Calculated properties

Within binary-encounter-Bethe (BEB) theory on G0W0 levels//ωB97X-D3(BJ), gaseous HCl (name: hydrogen chloride) (remark: not checked against measurements) is found to have an electron-impact TICS at 15 eV of 0.411 Å², an electron-impact TICS at 20 eV of 1.34 Å², an electron-impact TICS at 30 eV of 2.65 Å², an electron-impact TICS at 50 eV of 3.69 Å², an electron-impact TICS at 70 eV of 3.86 Å² and an electron-impact TICS at 100 eV of 3.70 Å².